Calculated properties

Task: estimate the RPBE on rescaled r2SCAN geometries result for Cl trapped at a vacancy of Mo in Mo3Si in Pm-3n (Cl next to 6 Mo and 3 Si, including the vacancy's formation, Cl taken from HCl with release of H2, removed Mo referred to the pure element) (remark: not checked against measurements).
Answer: heat of solution without zero-point correction 5.05 eV and ΔE_sol (with r2SCAN ZPE correction) 5.05 eV

Q: What does r2SCAN give for an O atom (bonded to 1 In and 2 Ga at 1.85 to 2.21 Å) in amorphous phase of In-Ga-Zn-O with 3:1:1 cation stoichiometry (quenched structure 6, no defects) (remark: such values missed their lab check; a learned potential made the glass)?
A: The ¹⁷O quadrupole coupling constant (C_Q) is 3.38 MHz and the η (EFG) is 0.42.

Task: estimate the rev-vdW-DF2 result for the band of the rock of CH3 bonded to N (the 2nd highest in wavenumber of 3 such; one mode per cell) at the reacting site after the step SiMe3(NMe2) → SiMe3* + NMe2* on clean Cu(111) (in-plane cell area of 0.9 nm²) (remark: not checked against measurements; the product may have lower forms).
Answer: IR intensity per cell with the field normal to the surface 0.0 km/mol

Q: What does r2SCAN give for an In atom (bonded to 5 O; 3.84 Å from the defect) at an O vacancy with one H 2.3 Å away (charge -1; as H on metal; the missing O was bonded to 1 In and 2 Ga; the metals nearest to the vacant site are Ga at 1.5 Å, Zn at 1.6 Å, Zn at 2.3 Å, Ga at 2.5 Å and Ga at 3.0 Å) in glassy InGaZnO₄ (remark: such values missed their lab check, which had only other elements; a learned potential made the glass; metals trap two of the electrons, and in HSE06 such forms are almost never as stable as charge +1; the sign means little, as η is near 1)?
A: The ¹¹⁵In C_Q is -131 MHz and the η (EFG) is 0.93.

Task: estimate the r2SCAN result for an In atom (bonded to 4 O; to 6 O without the defect; 2.84 Å from the defect) at an O vacancy holding one H (charge -1; as H on metal; the missing O was bonded to 2 In and 1 Ga; nearest metals Ga at 1.6 Å, In at 1.6 Å, In at 2.8 Å, Ga at 3.2 Å and Zn at 3.5 Å) in amorphous phase of In-Ga-Zn-O with 2:1:2 cation stoichiometry (remark: not checked against measurements; a learned potential made the glass; it may ionize in a larger cell; metals trap two of the electrons, and in HSE06 such forms are almost never as stable as charge +1; without the cell's charged background, about 0.2 eV higher per unit of positive charge; with the core hole its sign may differ).
Answer: initial-state contribution to the In 1s binding energy shift from the average over In atoms in the defect-free film 0.07 eV and In 1s binding energy shift in the initial-state approximation, relative to the same atom without the defect 0.43 eV

Task: estimate the TASK on r2SCAN geometries result for Be-doped InAlP₂ (P-4m2, 3.12% of In sites substituted, 3.4×10²⁰ cm⁻³) (ordered alloy, periodic dopants in charge state q = 0, undoped lattice parameters from r2SCAN, w/o SOC) (remark: the same calculation in HSE06 missed its lab check).
Answer: optical effective mass m*_opt of the dopant-free host with as many holes and a uniform neutralizing background 0.581 mₑ and ħω_p (unscreened, undoped host with jellium background, equal hole density) 0.898 eV

Task: estimate the rev-vdW-DF2 result for Si₃H₈* dissociating to SiH₃SiHSiH₃* + H* on Ni/Si-terminated NiSi(111) at 1.3 iPr-amd/nm² (1.54 nm² cell, iPr-amd: N,N'-diisopropylacetamidinate) (remark: a lower path, on which other bonds change too, may exist).
Answer: Si-H bond length in the transition state (breaking bond) 2.12 Å, magnitude of the imaginary frequency at the transition state in the rigid-slab approximation 289 1/cm, net atomic Bader charges summed over the adsorbate in the transition state -0.18 e and change in forward activation energy on including zero-point energy -0.06 eV

Q: What does HSE06-D3(BJ)//r2SCAN+rVV10 with a ωB97M-V cluster correction give for the reaction O-GeF3* + H2O → O-GeF2(OH)* + HF (co-reactant's ligand exchange; following O-H* + GeF4 → O-GeF3* + HF; the grafted Ge is bonded to one O of the surface) on (101)-oriented alpha-cristobalite SiO₂ with a silanol number of 4.9 OH/nm2 (all single silanols) (in-plane supercell area of 1.63 nm²) (remark: not checked against measurements)?
A: The reactant adsorption energy (negative if bound) is -0.72 eV, the energy of the separated products relative to the separated reactants is -0.03 eV, the reaction energy from isolated reactants to adsorbed products (before desorption) is -0.66 eV and the volatile by-product desorption energy is 0.63 eV.